VInCd₂As₄ (I4̄), (001)-plane biaxial strain: +1.5%, cell clamped out of plane
functional: GGA-PBEsol
density of states within about 0.2 eV of the Fermi level: 0.201 states/eV per atom
energy relative to the unstrained cell: 4.557 meV/atom
mean in-plane stress, positive in tension: 1.821 GPa

WMoAuAl5 (Pmm2)
functional: GGA-PBEsol
density of states within about 0.2 eV of the Fermi level: 0.196 states/eV per atom
shear modulus (Hill average): 96.61 GPa
Young's modulus (Hill average): 241.9 GPa
Poisson's ratio (Hill average): 0.252
longitudinal speed of sound in a polycrystal: 5.867 km/s
transverse speed of sound in a polycrystal: 3.379 km/s

Zr₃HfS₆Se₂ (P3m1)
functional: MACE-MPA-0 (machine-learned potential)
remark: doubtful: it includes the strain energy of another functional's geometry
energy of formation: -1.5 eV per atom

Ti6Si2BC (C2/m), -1% biaxial strain in the (001) plane
functional: GGA-PBEsol
density of states within about 0.2 eV of the Fermi level: 0.644 states/eV per atom
energy relative to the unstrained cell: 2.787 meV/atom
mean in-plane stress, positive in tension: -3.358 GPa

Sc₃S₂ (R3̄m)
functional: r²SCAN
energy of formation: -1.7 eV per atom

SrHOF (P63mc)
functional: HSE
density: 3.735 g/cm³
mean distance to the nearest neighbour: 1.727 Å
lattice constant a: 4.069 Å
lattice constant c: 7.666 Å
mean distance from the F site to its 13 nearest neighbours: 2.793 Å

Al₂Cr₅Ti (P4̄m2)
functional: PET-OMat-S (machine-learned potential)
lowest optical phonon at the zone centre (negative if imaginary): 142.2 cm⁻¹

SnBeSi₂As₄ (I4̄)
functional: GGA-PBEsol
volume: 22 Å³ per atom

TiSnPb₂O₆ (P4/mmm)
functional: r²SCAN
energy of formation: -2.1 eV per atom

CH₇Ga₃O (P1̄)
functional: HSE06+BSE
binding energy of the lowest direct exciton: 1.196 eV
energy of the lowest bright exciton: 2.693 eV

GaCo₄Ni₃ (P4/mmm)
functional: BEEF-vdW
remark: doubtful: it includes the strain energy of another functional's geometry
energy of formation: 0.0 eV per atom

Ni₃Sb₂ (Ibam)
functional: GGA-PBEsol
volume: 15 Å³ per atom